Calculated properties

Task: estimate the r2SCAN+rVV10 result for the band of the bend of SiH bonded to Cl and two Si (the higher in wavenumber of 2 such; one mode per cell) at the reacting site before the step Cl* + H* → HCl(g) (with one atom from each of two neighbouring top atoms that aren't dimerised (SiH-Cl and GeH-H); each site atom also has an outer H) on Si (001) (2×1 phase, H-capped elsewhere) (2.4 nm² surface cell) (remark: not checked against measurements; this method's intensities are noisy on Si and Ge, and weak ones by twofold or more).
Answer: IR intensity per cell with the field normal to the surface 18 km/mol

Task: estimate the rev-vdW-DF2 result for the band of the bend of OH bonded to Si (the higher in wavenumber of 2 such; one mode per cell) at the reacting site after the step Hf-O-H* + SiCl4 → Hf-O-SiCl3* + HCl (earlier: HfCl4 binds at O-H and loses Cl as HCl, then H2O replaces the grafted group's Cl with OH, releasing HCl (three times)) on alpha-cristobalite SiO2 (101) surface carrying 4.9 × 10¹⁴ single silanols/cm² (1.6 nm² surface cell) (remark: not checked against measurements; the product may have lower forms).
Answer: IR intensity per cell with the field normal to the surface 4.2 km/mol